First-principles data

Compound	Space group	Case	Method	Computed smallest direct gap [eV]
orthorhombic PbTi2SnO6	Amm2	under uniaxial strain of -1% in the [100] direction	DD-r²SCANH	2.926